| crystal | symmetry | case | method | remark | surface energy σ [J m⁻²] |
|---|---|---|---|---|---|
| hexagonal MoIr3 | P6_3/mmc | (0001) slab, d_slab = 4.4 Å | optB88-vdW | doubtful: it includes the strain energy of another functional's geometry | 2.92 |
| MgS2 | R-3m | (11-20) surface, 7.9 Å film | DFT (PBEsol) | - | 0.63 |
| Cr2Rh2C | R-3m | (10-11) surface, 9.3 Å film | MACE-MPA-0 (machine-learned potential) | - | 2.15 |
| tetragonal Ta8Nb | I4/mmm | (110) slab, d_slab = 13.9 Å | DFT (PBEsol) | - | 2.63 |
| CdHg4ZnS6 | Cm | (010) surface, 18.4 Å film | r²SCAN+SOC | doubtful: it includes the strain energy of another functional's geometry | 0.25 |
| CoPt4Cu5 | P-1 | (100) surface, 8.5 Å film | EAM (force field) | - | 2.60 |
| monoclinic MgZn2Se2Te | Cm | (010) slab, d_slab = 6.2 Å | HSE06 hybrid DFT | - | 0.38 |
| tetragonal La5PSb4 | I4/mmm | (100) slab, d_slab = 9.0 Å | r²SCAN+D4 | - | 1.06 |
| monoclinic FeIr5 | Cm | (010) slab, d_slab = 4.1 Å | r2SCAN meta-GGA | - | 2.89 |
| trigonal SrCa2N2 | P-3m1 | (11-20) slab, d_slab = 11.8 Å | mBEEF | doubtful: it includes the strain energy of another functional's geometry | 1.04 |
| tetragonal Ta2WC3 | I4/mmm | (110) slab, d_slab = 8.8 Å | r²SCAN+rVV10 | - | 1.85 |
| FePt2Ni | I-4m2 | (100) surface, 9.3 Å film | MS-B86bl | doubtful: it includes the strain energy of another functional's geometry | 2.18 |